DFT results

## substitutional Si on the Ga site near the interface of SiO2 on the polar faces of GaN, 3.3 Å inside GaN from interface 1, SiO2/GaN on the (0001) Ga face
TASK results
remark: one site in one model; the same calculation in HSE06 missed its lab check
transition level above valence band of GaN (+1/0): 2.36 eV